Q: What does HSE give for the Mo_i defect in AlGaSb2 (P-4m2) (alloy with ordered site occupancies) (remark: a lower state may be missing; a charge may not be stable; this method missed its lab check)?
A: The highest stable defect charge state is 2 e.